Simulation summary

When Cs2VF5 [Cmcm] is calculated with PBE+U, the calculated gap between occupied and unoccupied bands at the sampled k-points (may overestimate the band gap, reported as 0 below 0.1 eV) is 2.53 eV.

When K2MgMnF6 [P4/mmm] is calculated with PBE+U, the calculated gap between occupied and unoccupied bands at the sampled k-points (may overestimate the band gap, reported as 0 below 0.1 eV) is 4.19 eV.

When Mn3NiV8O16 [Cm] is calculated with PBE+U, the calculated gap between occupied and unoccupied bands at the sampled k-points (may overestimate the band gap, reported as 0 below 0.1 eV) is 1.62 eV.

We ran DFT (r2SCAN) on Sr3BiNiO6 [C2/c] and found that its calculated gap between occupied and unoccupied bands at the sampled k-points (may overestimate the band gap, reported as 0 below 0.1 eV) is 0.00 eV.

We ran PBE+U on RbAgMnF6 [Imma] and found that its calculated gap between occupied and unoccupied bands at the sampled k-points (may overestimate the band gap, reported as 0 below 0.1 eV) is 0.00 eV.

When Au2IrV2C5 [Imm2] is calculated with DFT (PBE), the calculated gap between occupied and unoccupied bands at the sampled k-points (may overestimate the band gap, reported as 0 below 0.1 eV) is 0.00 eV.

When MnTeO3F [P21/c] is calculated with DFT (r2SCAN), the calculated gap between occupied and unoccupied bands at the sampled k-points (may overestimate the band gap, reported as 0 below 0.1 eV) is 0.53 eV.

When Cs2Cr2Sb2O7 [C2/m] is calculated with DFT (r2SCAN), the calculated gap between occupied and unoccupied bands at the sampled k-points (may overestimate the band gap, reported as 0 below 0.1 eV) is 0.88 eV.